Ta5Mn4Fe [P4/mmm], (110) surface, 8.6 Å film; HISS (remark: doubtful: it includes the strain energy of another functional's geometry); surface energy: 2.32 J/m2
Zr3Ru2Si4 (010) surface [C2/m, monoclinic], 4.0 Å thick film; r²SCAN; surface energy: 2.08 J/m2
Pb4S2SeTe [R-3m], (10-10) surface, 5.0 Å film; HSE06; surface energy: 0.24 J/m2
Nb5Al (010) surface [Cmmm, orthorhombic], 20.4 Å thick film; rev-vdW-DF2 (remark: doubtful: it includes the strain energy of another functional's geometry); surface energy: 2.66 J/m2